one-shot HSE06 on r2SCAN+rVV10 orbitals and geometries run on a free-standing (-111) film of 5 cation layers cut from monoclinic (P21/c) Hf0.5Zr0.5O2, Hf and Zr in alternate planes, with 1 HF taken up on each face per 44 Å² cell (remark: not checked against measurements; sensitive to the arrangement of H) finished: change in ionisation energy from the bare film (from the bulk band edge, mean of both faces) = -0.42 eV
HSE06 on r2SCAN+rVV10 geometries run on vacuum-separated HfO2 (110) slab containing 6 cation planes and constructed from the tetragonal structure (space group P42/nmc), HCl adsorbed on both surfaces at 2 per 26 Å² each, indexed to lattice parameters 3.6, 3.6 and 5.2 Å (remark: not checked against measurements; it may have no barrier to the lower form; the bare film was held to its symmetry; sensitive to the arrangement of H; only metastable) finished: change in ionisation energy from the bare film (from the bulk band edge, mean of both faces) = 0.63 eV